First-principles data

* hexagonal Gd2O3, +2% (0001) biaxial strain: HSE theoretical bandgap energy 5.17 eV [experiment: unstrained Gd2O3 (cubic, Ia-3): band gap 5.4 eV]
* CaSbBr in Fmmm, No. 69: revPBE+D3(BJ) enthalpy of formation -1.28 eV atom⁻¹
* NbTiC2 in R-3m, No. 166: GGA-PBEsol volume per atom 10.5 Å^3/atom
* BaCsI3 in Pm-3m, No. 221: LDA electron effective mass m* 0.34 m0
* Ga3P2As in P-4m2, No. 115, under uniaxial strain of +2.25% in the [100] direction, other dimensions fixed: PET-OMAD-S (machine-learned potential) strain energy 4.442 meV/atom, axial stress under uniaxial loading (tensile positive) 2.953 GPa
* Hf2ZrTiSi4 in Pm: GGA-PBE enthalpy of formation -0.82 eV atom⁻¹
* Mg5S3Se2 in R3m, No. 160: r²SCAN electron effective mass m* 0.26 m0
* AlS in P63mc, No. 186, constrained to the GaS lattice: PBE+D3(BJ) electron effective mass m* 0.53 m0
* AlCo3 in P-3m1, No. 164: GGA-PBE (remark: not the ground state) unit-cell edge length a 2.594 Å, unit cell dimension c 7.959 Å, mass density 7.299 g/cc, mean nearest-neighbor separation 2.474 Å
* SbGaSe2Te, sheet, +1% biaxial strain in its plane: PW91 (remark: doubtful) IP 4.66 eV
* CoNb in Pm-3m, No. 221, under uniaxial strain of +1% in the [111] direction, other dimensions fixed: GGA-PBEsol density of states N(E) averaged over approximately EF ± 0.4 eV 1.140 states/eV per atom, maximum site-projected spin moment 1.146 Bohr magnetons, strain energy 0.776 meV/atom, axial stress under uniaxial loading (tensile positive) 2.740 GPa
* In8AsPSb6 in Imm2, No. 44, under uniaxial strain of +1.5% in the [100] direction, other dimensions fixed: PET-OMAD-S (machine-learned potential) strain energy 1.733 meV/atom, axial stress under uniaxial loading (tensile positive) 1.101 GPa